crystal, symmetry, case, method, remark, result
Ca2InGaO5, Cmc21, -, r2SCAN shifted to the HSE06 gap, -, direct optical absorption onset E_onset at 1 μm⁻¹ 4.29 eV; calculated offset of the absorption onset above the band gap 0.21 eV; direct optical absorption onset E_onset at 10 μm⁻¹ 5.14 eV; optical absorption coefficient for vertical transitions at a wavelength of 589 nm 0.00 per μm; ideal PCE at 0.5 μm absorber thickness (direct transitions only) 0.0 %
K3WO3F3, R3, -, DFT-r2SCAN, -, density of states effective mass for electrons 3.4 m_e; effective density of states in the conduction band at 300 K 1.6e+20 per cm³; E_CB2 − E_CB1 0.36 eV; density-of-states mass md* for holes 42 m_e; valence band effective density of states Nv at 300 K 6.9e+21 per cm³; splitting of the top two valence bands 0.17 eV
Ce3WO6Cl3, P6_3/m, -, r2SCAN+U, -, electron effective mass m* 6.10 m_e
CeFe2P2, I4/mmm, -, DFT-r2SCAN, -, occupied P 3p band center relative to the Fermi level -4.65 eV
RbPbIO6, P6_322, -, DFT-r2SCAN, -, zz component of the Rb electric-field-gradient tensor in its principal axis system -4.98 ×10²¹ V/m²; quadrupole asymmetry parameter for rubidium 0.00; size of the Rb NMR quadrupolar coupling CQ 16.1 MHz; position of the highest-frequency peak in the rubidium NQR spectrum 8.04 MHz; zz component of the Pb electric-field-gradient tensor in its principal axis system 18.1 ×10²¹ V/m²; quadrupole asymmetry parameter for lead 0.00
Co3InSn2, P6/mmm, -, DFT-r2SCAN, -, maximum spin moment within an atomic sphere 1.21 μ_B
Na4EuGe2S6, C2, -, DFT-r2SCAN, -, magnetic moment per atom 0.54 μ_B/atom
La2NiSi, R3m, -, DFT-r2SCAN, -, D(EF) 0.34 per eV per atom
Ni2CoGe, P4/mmm, -, r2SCAN + SOC, -, orbital moment μL of Ni for spins parallel to the c axis 0.027 μ_B; orbital moment μL of Co for spins parallel to the c axis 0.060 μ_B; nickel orbital moment m_orb for S ∥ a 0.022 μ_B; cobalt orbital moment m_orb for S ∥ a 0.058 μ_B
Na2YScTe4, P2/m, -, r2SCAN+rVV10, -, splitting of the top two valence bands 0.00 eV
K8BaSe6, I-42m, -, r2SCAN+rVV10, -, D(EF) 0.24 per eV per atom
TlGaNpBr6, P4_2nm, -, r2SCAN+U, -, E_f -1.24 eV per atom
HfTaSi, I4/mmm, -, DFT-r2SCAN, "metallic, and in good metals electrons carry most of the heat", K/G 2.33; longitudinal wave speed cL 4.74 km/s; shear wave velocity 2.47 km/s; mean sound speed 2.77 km/s; characteristic Debye temperature Θ 316 K; minimum lattice thermal conductivity κ_min 0.79 W/m·K
NaYMnWO6, P2_1, -, r2SCAN+U shifted to the HSE06 gap, -, direct optical absorption onset E_onset at 1 μm⁻¹ 3.46 eV; calculated offset of the absorption onset above the band gap 0.01 eV; direct optical absorption onset E_onset at 10 μm⁻¹ 3.58 eV; optical absorption coefficient for vertical transitions at a wavelength of 589 nm 0.00 per μm; ideal PCE at 0.5 μm absorber thickness (direct transitions only) 1.4 %
DySCl, P2_1/c, -, DFT-r2SCAN, -, zz component of the S electric-field-gradient tensor in its principal axis system 1.01 ×10²¹ V/m²; quadrupole asymmetry parameter for sulfur 0.82; size of the S NMR quadrupolar coupling CQ 1.70 MHz; position of the highest-frequency peak in the sulfur NQR spectrum 0.942 MHz; zz component of the Cl electric-field-gradient tensor in its principal axis system -5.82 ×10²¹ V/m²; quadrupole asymmetry parameter for chlorine 0.75
FePtAl2, Fm-3m, -, DFT-r2SCAN, -, K0 156 GPa
Y2CuSb, Amm2, -, DFT-r2SCAN, -, per-atom electron population of the occupied Sb(5p) states 3.9; occupied Sb 5p band center relative to the Fermi level -3.23 eV
C8H12O5, P-1, -, r2SCAN + SOC, -, electronic band gap at the r2SCAN+SOC level 3.25 eV
RbK2Tl2Cl5, Immm, -, r2SCAN+rVV10, -, average atomic basin volume of rubidium from Bader analysis 27.9 Å^3; average atomic basin volume of potassium from Bader analysis 21.4 Å^3; average atomic basin volume of thallium from Bader analysis 32.8 Å^3; average atomic basin volume of chlorine from Bader analysis 36.6 Å^3
Al2AmSe4, Cccm, -, r2SCAN+rVV10 shifted to the HSE06 gap, -, calculated offset of the absorption onset above the band gap 0.17 eV; direct optical absorption onset E_onset at 10 μm⁻¹ 2.79 eV; optical absorption coefficient for vertical transitions at a wavelength of 589 nm 0.00 per μm; ideal PCE at 0.5 μm absorber thickness (direct transitions only) 13.7 %
V2MnCo3Ga2, Pn-3m, -, DFT-r2SCAN, -, interband contribution to ε2 at 3 eV 23; interband contribution to ε2 at 5 eV 7.3
YCu2ScO2Se2, P4mm, -, DFT-r2SCAN, -, me* in the ab plane 2.8 m_e; electron m* (∥ c) 0.68 m_e
In8Bi3, C2/m, -, r2SCAN+rVV10, -, distance between the nearest indium and bismuth atoms 3.23 angstrom; closest In–In contact distance 3.26 angstrom
RbPbScCl6, P-31c, -, r2SCAN+rVV10, -, convex hull distance ΔE_hull 46 meV/atom; crystal binding energy relative to isolated atoms 3.89 eV per atom; theoretical density 3.17 g/cm3; formation enthalpy with spin-orbit coupling -2.072 eV per atom
Ca3Ta3VN8, R-3m, -, DFT-r2SCAN, -, zz component of the Ca electric-field-gradient tensor in its principal axis system -3.53 ×10²¹ V/m²; quadrupole asymmetry parameter for calcium 0.21; size of the Ca NMR quadrupolar coupling CQ 3.49 MHz; position of the highest-frequency peak in the calcium NQR spectrum 0.744 MHz; zz component of the Ta electric-field-gradient tensor in its principal axis system 11.9 ×10²¹ V/m²; quadrupole asymmetry parameter for tantalum 0.41
Sc4Co3Au, P4/mmm, -, DFT-r2SCAN, -, product of resistivity and electron mean free path along the least favourable axis 77.9 ×10⁻¹⁶ Ω m²
RbUS4, C2/c, -, r2SCAN+rVV10, -, V/N 29.1 Å³ per atom
Cr2SeS3, P3m1, -, r2SCAN+rVV10 shifted to the HSE06 gap, -, long-wavelength index of refraction 4.29; clamped-ion dielectric permittivity ε(∞) 18.4; n at 589 nm 4.28; Δn(λ → ∞) 1.715; Δn(589 nm) 1.515; direct optical absorption onset E_onset at 1 μm⁻¹ 0.73 eV
Sc4Fe3Ga16, P4/mmm, -, DFT-r2SCAN, -, shear modulus μ 52.1 GPa; E 132 GPa; Poisson's ratio ν 0.27; theoretical density 6.48 g/cm3; modulus of hydrostatic compression 94.2 GPa; universal anisotropy 0.23
CaPb4S5, Immm, -, r2SCAN shifted to the HSE06 gap + SOC, -, calculated offset of the absorption onset above the band gap 0.09 eV; direct optical absorption onset E_onset at 10 μm⁻¹ 1.79 eV; optical absorption coefficient for vertical transitions at a wavelength of 589 nm 25 per μm; ideal PCE at 0.5 μm absorber thickness (direct transitions only) 24.5 %
La3NiPt2Sn3, P-62m, 119Sn Mössbauer spectrum, DFT-r2SCAN, -, isomer shift (IS) at the Sn site relative to CaSnO3 or SnO2 1.89 mm/s; Sn Mössbauer ΔEQ -0.74 mm/s; zz component of the Sn electric-field-gradient tensor in its principal axis system 8.40 ×10²¹ V/m²; quadrupole asymmetry parameter for tin 0.64
La2Cu4AgGe3, P-4m2, -, DFT-r2SCAN, -, unscreened Drude plasma energy 4.11 eV; lowest of the three principal unscreened plasma energies 3.20 eV; lowest plasmon energy ħω_pl 13.87 eV; LSPR quality factor −ε′/ε″ (λ = 633 nm) 0.07; total solar absorptance of an opaque surface 44 %; luminous transmittance of a 10 nm thick film 30 %